Simulation summary

Calculations on the (11-20) surface of MgHg2STe2 in P3m1 (4.5 Å film) with HSE yield an ionisation energy of 6.0 eV.
Calculations on a (11-20) slab of In3GaAlP5 in #160 (6.1 Å thick film) with HSE03 yield an ionisation energy of 5.7 eV.
With DFT-LDA, we obtain for the (100) surface of GeSc2Te4 in I-4m2 (8.9 Å film) an ionisation energy of 5.0 eV.
Calculations on the (11-20) surface of InGaAsSb in R3m (4.4 Å film) with GGA-PBE yield an ionisation energy of 5.0 eV.
With SCAN, we obtain for a (0001) slab of t-tellurium (6.0 Å thick film) an ionisation energy of 5.8 eV. In the lab, Te (P3121) shows an ionisation energy of 4.9 eV (photoemission threshold).
Calculations on a two-dimensional structure of Sn2GeSe6 in #148 (2-layer) with PBE+D3(BJ) yield an ionisation energy of 5.8 eV.
Calculations on a two-dimensional structure of ordered Sn0.5Ge0.5Se with GGA-PBE (remark: doubtful) yield an ionisation energy of 4.8 eV.
With HSE03, we obtain for a (11-20) film of CdS (about 8 Å thick) an ionisation energy of 6.6 eV.
With PW91, we obtain for a (010) slab of tantalum(V) oxide in #59 (13.1 Å thick film) an ionisation energy of 5.4 eV.
With HSE06@PBE, we obtain for a (110) slab of ordered Ge0.5Si0.5O2 in #109 (8.6 Å thick film) an ionisation energy of 9.8 eV.
With LAK, we obtain for a (10-10) slab of 2H-zinc(II) sulfide (6.7 Å thick film) an ionisation energy of 6.4 eV. When ZnS (phase not stated) is measured, the ionisation energy is 7.5 eV (photothreshold).
Calculations on a (11-20) slab of Na2TaNbO6 in #148 (8.3 Å thick film) with GGA-PBE yield an ionisation energy of 6.4 eV.
With GGA-PBEsol, we obtain for a (100) slab of IrSbTe in #29 (12.8 Å thick film) an ionisation energy of 4.8 eV.
With WC, we obtain for the (101) surface of TiBrCl in P4/nmm (10.8 Å film) an ionisation energy of 4.5 eV.
Calculations on a (11-20) slab of LiGaAsI in #160 (10.4 Å thick film) with HSE06@PBE yield an ionisation energy of 5.5 eV.
With PBE0@PBE, we obtain for a two-dimensional structure of 1T-hafnium disulphide (2-layer) an ionisation energy of 7.2 eV.
With r2SCAN+D3(BJ), we obtain for a (010) slab of In2GaAlAs3P in #8 (10.3 Å thick film) an ionisation energy of 5.3 eV.
With PBE+D3(BJ), we obtain for a two-dimensional structure of HfSSe in #164 (number of layers: 1) an ionisation energy of 5.7 eV.
Calculations on a (100) slab of ordered ZnSe0.8Te0.2 in #119 (4.1 Å thick film) with GGA-PBE yield an ionisation energy of 5.4 eV.
With r²SCAN, we obtain for a (100) slab of BaBiO2Cl in #63 (8.7 Å thick film) an ionisation energy of 4.9 eV.
With GGA-PBEsol, we obtain for a (100) slab of BaCdPF in #129 (6.4 Å thick film) an ionisation energy of 3.7 eV.
With GGA-PBE, we obtain for a (001) slab of baddeleyite-type hafnium dioxide (7.9 Å thick film) an ionisation energy of 7.1 eV.
Calculations on a (100) slab of t-zirconium oxide (12.7 Å thick film) with GGA-PBE yield an ionisation energy of 5.6 eV.
Calculations on a (11-20) slab of KScO2 in #166 (8.0 Å thick film) with DFT-LDA yield an ionisation energy of 4.0 eV.